Task: estimate the HSE06 result for GaGeSbO6 [P42nm].
Answer: V/N 10.2 Å³/atom

Q: What does r2SCAN+U give for Mn24Si8O32BrF15 [P1]?
A: The magnetic moment is 0.00 μB per atom.

Task: estimate the r²SCAN result for TiTa8W2 [C2/m].
Answer: V/N 17.5 Å³/atom

In the lab, NiTe (P63/mmc) shows a bulk modulus of 103 GPa.
Task: estimate the r2SCAN+rVV10 result for NiAs-type nickel(II) telluride [P63/mmc].
Answer: bulk modulus K 112 GPa

Q: What does r²SCAN give for Sc11Cu4In9 [Cmmm]?
A: The E_f is -0.49 eV/atom.

Q: What does HSE06 give for LiBeP [P4/nmm]?
A: The computed lowest direct bandgap is 2.24 eV.

Task: estimate the r²SCAN result for SmCuSn [P63mc].
Answer: density 8.21 g/cc, decomposition energy ΔEd (compound minus competing phases) 12 meV per atom and total DOS at the Fermi energy 0.13 per eV per atom

Task: estimate the revTPSS result for V4C3 [Cmmm].
Answer: magnetic moment 0.00 μB per atom